{"compound": "NiMnCo2B2", "space_group": "Fmm2, orthorhombic", "method": "PBEsol", "K0 [GPa]": 250}
{"compound": "CrNb5", "space_group": "Cmmm, orthorhombic", "method": "PET-OMat-S (machine-learned potential)", "K0 [GPa]": 179}
{"compound": "ScNaTe2", "space_group": "R-3m, rhombohedral", "method": "PBEsol", "K0 [GPa]": 35}
{"compound": "Al2YScN4", "space_group": "P2/m, monoclinic", "method": "MACE-MPA-0+D3(BJ) (machine-learned potential)", "K0 [GPa]": 222}
{"compound": "RuTiGe", "space_group": "P-62m, hexagonal", "method": "MACE-MPA-0 (machine-learned potential)", "remark": "doubtful: it relaxed to a cell whose proportions differ from the given one's by over 8%", "K0 [GPa]": 182}
{"compound": "In3LiAs2Te2", "space_group": "P-4m2, tetragonal", "method": "PBEsol", "K0 [GPa]": 37}
{"compound": "MoFeCoPb", "space_group": "F-43m", "method": "PET-OMat-S (machine-learned potential)", "K0 [GPa]": 146}
{"compound": "Ga4NP2Bi", "space_group": "Pmm2, orthorhombic", "method": "PBEsol", "K0 [GPa]": 61}